Calculations on neutral ruthenium on the aluminum site in RuAl (P4/mmm) (-2.4% biaxial strain in the (001) plane, 32-atom supercell) with PBEsol yield a density of states within about 0.4 eV of the Fermi level of 0.787 states/eV per atom.
With PBE, we obtain for carbon substituting for nitrogen (next to 2 Sc and 4 Zr) in Zr3ScN4 (Pm-3m) (1 out of 16) a density of states within about 0.4 eV of the Fermi level of 0.290 states/eV per atom.
Calculations on BaHg (R-3m) with PBEsol yield a density of states within about 0.4 eV of the Fermi level of 0.735 states/eV per atom, a Drude plasma energy (mean over directions) of 5.096 eV, a Drude plasma energy (in the basal plane) of 5.105 eV, a Drude plasma energy (along c) of 5.079 eV, a resistivity times mean free path, ρλ (mean over directions) of 13.91 10⁻¹⁶ Ω m² and a resistivity times mean free path, ρλ (in the basal plane) of 13.85 10⁻¹⁶ Ω m².
With optB88-vdW, we obtain for NbSn3S6Se2 (P-3m1) a density of states within about 0.4 eV of the Fermi level of 0.241 states/eV per atom.
Calculations on gallium substituting for tin (site 2 of 2) in Ag5InSn2 (Pmm2) (Ga doping level: 12.5%) with PBE yield a density of states within about 0.4 eV of the Fermi level of 0.301 states/eV per atom.
Calculations on the neutral zinc vacancy in Ni2Zn3Si (Fd-3m) (supercell of 24 atoms) with PBEsol (remark: doubtful) yield a density of states within about 0.4 eV of the Fermi level of 0.392 states/eV per atom.
Calculations on antimony substituting for sulfur in Cu2STe (P4mm) (Sb doping level: 25%) with WC yield a density of states within about 0.4 eV of the Fermi level of 0.509 states/eV per atom.
With r2SCAN, we obtain for CuSe2 (Pa-3) a density of states within about 0.4 eV of the Fermi level of 0.557 states/eV per atom.